hybrid DFT (HSE06) run on HfTi4C2N3 (C2/m, #12), (001) facet, 4.8 Å thick film finished: work function = 3.93 eV
DFT (PBEsol) run on ordered Hf0.25Zr0.5Ti0.25N (P3m1, #156), (11-20) facet, 6.2 Å thick film finished: work function = 3.77 eV
DFT (PBEsol) run on Sc4GaC2Sb (P-6m2, #187), (11-20) facet, 8.3 Å thick film finished: work function = 2.94 eV
DFT (PBEsol) run on Fe2Al3 (I4/mmm), (001) surface, 14.2 Å film finished: work function = 3.27 eV
DFT (r2SCAN) run on TiTaGe (I4/mmm), (001) surface, 14.1 Å film finished: work function = 3.60 eV
DFT-LDA run on Cu7Al (R-3m, #166), (11-20) facet, 6.4 Å thick film finished: work function = 4.66 eV
r2SCAN+rVV10 run on IrCo2Ni2Al5 (P4mm, #99), (110) facet, 4.1 Å thick film finished: work function = 4.84 eV
DFT (r2SCAN) run on ZrMoGe (Pnma, #62), (010) facet, 7.1 Å thick film finished: work function = 3.87 eV